DFT results

[rev-vdW-DF2] SiH3CH3 adsorbed on Si-terminated NbSi2(10-12) precovered with 6.5 Br per nm², 1.53 nm² cell (remark: the surface itself rearranges; an adsorbed state may be short-lived): intra-adsorbate C–H bond length = 1.10 Å, intra-adsorbate C–Si bond length = 1.88 Å, d_max(Si-H) within the adsorbate = 1.50 Å
[rev-vdW-DF2] CC(O)CHC(CF)O on the Al/Cu-terminated η2-CuAl(001) surface, with a the longest and b the shortest cell axis (remark: the surface itself rearranges; some starts fell apart, so it may be short-lived): intra-adsorbate C–H bond length = 1.09 Å, intra-adsorbate C–F bond length = 1.54 Å
[rev-vdW-DF2] Ta(HN(CH3)2)(N(CH3)2)4N adsorbed on N-terminated ε-TaN(10-11) (remark: some starts fell apart, so it may be short-lived): intra-adsorbate C–H bond length = 1.14 Å
[rev-vdW-DF2] SiH3CH3 adsorbate on the Si-terminated (011) surface of PtSi (axis setting b < a < c) precovered with 17.7 Pt atoms per nm², 1.58 nm² of surface per periodic cell (remark: an adsorbed state may be short-lived; it may split as it lands): intra-adsorbate C–H bond length = 1.10 Å, intra-adsorbate C–Si bond length = 1.87 Å, d_max(Si-H) within the adsorbate = 1.54 Å